In2PAs [C2/m]
functional: PBEsol
a-axis length: 6.729 Å
unit-cell edge length b: 3.901 Å
lattice parameter c: 6.912 Å
D_calc: 6.494 g/cm3
average nearest-neighbor distance: 2.752 Å
average distance from As to its 6 nearest neighbors: 2.828 Å

NbTi₃N₄ [Pmm2, no. 25]
functional: PBEsol
lowest ω_opt(Γ) (< 0 if imaginary): 204.7 cm-1